hilgardite (Ca2B5O9Cl·H2O) (Cc) by r2SCAN shifted to the HSE06 gap => n_∞ 1.64, optical permittivity ε_opt 2.69, refractive index at 589 nm 1.65, long-wavelength refractive-index anisotropy 0.029, 589 nm birefringence 0.029, Abbe's number 74 [measured: refractive index = 1.636 (hilgardite, at 589 nm, single listed value)]